Q: What does r2SCAN+U+rVV10 give for Cu5IrCl12 [C2/m]?
A: The average Bader volume of Cu is 11.1 Å^3, the average Bader volume of Ir is 14.5 Å^3 and the average Bader volume of Cl is 25.2 Å^3.